Computed values

thallium copper zinc telluride (TlCuZn2Te4) in I-42m by r²SCAN+rVV10 → calculated Eg 0.31 eV
Hf(AsO4)Cl in P4/n by DFT-r2SCAN → calculated Eg 4.85 eV
calcium lutetium uranium nitride (CaLu2UN4) in I4/mmm by DFT-r2SCAN → calculated Eg 0.00 eV
vacancy-ordered double perovskite Cs2SnBr6 by DD-RSH-CAM with spin-orbit coupling → calculated Eg 3.70 eV
BiSbTeSe2 in R3m by DFT-HSE06 → calculated Eg 0.77 eV [experimental value: BiSbTeSe2 (phase not stated): band gap = 0.3 eV (single crystal, approximate, bulk gap of topological insulator)]
radium iron oxide (RaFeO3) in P-3m1 by r²SCAN+U → calculated Eg 1.17 eV
terbium hafnium fluoride (TbHfF7) in Imma by DFT-PBE (remark: 4f levels left out) → calculated Eg 6.43 eV
yttrium scandium oxide (YScO3) in R-3 by DFT-HSE06 → calculated Eg 6.21 eV [experimental value: YScO3 (amorphous): band gap = 6.0 eV (film)]
cesium sodium chloride (Cs2NaCl) in I4_1/amd by r²SCAN+rVV10 → calculated Eg 0.36 eV
Si2SeS3 in C2 by DD-r²SCANH with spin-orbit coupling → calculated Eg 4.42 eV
PtIn in P213 by DFT-r2SCAN → calculated Eg 0.00 eV
indium tantalum sulfide (In3TaS4) in I-43m by DFT-HSE06 → calculated Eg 2.65 eV